Calculated properties

r2SCAN meta-GGA predicts that monoclinic AgBiO3 [No. 12] has a ρλ figure of merit along the worst transport axis of 554 ×10⁻¹⁶ Ω m².